DFT results

When the band of the symmetric C-H stretch of CH3 bonded to N (mixed with the C-H stretch of CH2 bonded to C and N; one mode per cell) at the reacting site after the step N-H* + Hf(NEtMe)4 → N-Hf(NEtMe)3* + HNEtMe on β-Si3N4(0001) with 6.0 NH2 and 6.0 NH per nm² (1.5 nm² cell) is calculated with rev-vdW-DF2 (remark: the product may have lower forms), the average length of the stretching bonds is 1.112 Å.
When the band of the antisymmetric N-H stretch of NH2 bonded to Hf and N (one mode per cell) at the reacting site after the step O-HfCl3* + N2H4 → O-HfCl2(NHNH2)* + HCl (earlier: HfCl4 binds at O-H and loses Cl as HCl) on α-cristobalite SiO2(101) surface with 4.9 single silanol groups per nm² (1.6 nm² cell) is calculated with r2SCAN+rVV10 (remark: the product may have lower forms), the average length of the stretching bonds is 1.015 Å and the interatomic force constant along the bond axis, from the Cartesian Hessian is 40.3 eV/Å².
We ran PBEsol on the band of the Hf-O stretch of OH bonded to Hf (mixed with the motion of the slab's own bonds; one mode per cell) at the reacting site before the step O-H* + HfBr4 → O-HfBr3* + HBr on hydroxylated monoclinic HfO2(-111) with terminal and bridging OH densities of 2.3 and 2.3 nm⁻² respectively (1.3 nm² cell) and found that its average length of the stretching bonds is 2.049 Å.
We ran rev-vdW-DF2 on the band of the symmetric Si-H stretch of SiH3 bonded to Ge (one mode per cell) at the reacting site after the step SiH3Cl(g) → SiH3* + Cl* (at the two atoms of one dimer (bare Ge and bare Ge)) on Si(001)-(2×1) surface terminated with hydrogen except at the reaction site (2.4 nm² cell) (remark: the product may have lower forms) and found that its average length of the stretching bonds is 1.496 Å.
We ran r2SCAN+rVV10 on the band of the Si-O stretch of O bonded to two Al and Si (mixed with the skeletal bend at Si bonded to three C and O; one mode per cell) at the reacting site after the step O-H* + SiMe3Cl → O-SiMe3* + HCl on hydroxyl-covered (0001) face of alpha-Al2O3 with 15.3 bridged OH groups/nm² (1.4 nm² cell) (remark: the product may have lower forms) and found that its average length of the stretching bonds is 1.658 Å, its interatomic force constant along the bond axis, from the Cartesian Hessian is 21.5 eV/Å² and its portion of the band attributable to the stated motion is 39 %.